Compound; Symmetry; Method; Calculated bandgap [eV]
BaAg2S2; P-3m1, #164; M08-SO; 3.71